Simulation summary

Task: estimate the HSE06 result for FeMgIn3 (space group Pm-3m) (remark: not the ground state; doubtful: it includes the strain energy of another functional's geometry).
Answer: formation energy per atom 0.53 eV/atom

Task: estimate the GGA-PBEsol result for SrNi4O8 (space group R-3m).
Answer: formation energy per atom -1.22 eV/atom

Task: estimate the LDA result for TaTi3SiC2 (space group Cmcm) (remark: doubtful: it includes the strain energy of another functional's geometry).
Answer: formation energy per atom -0.83 eV/atom

Q: What does MS1 give for ordered Sn0.5Ge1.5Pb3 (space group I-4m2)?
A: The formation energy per atom is 0.21 eV/atom.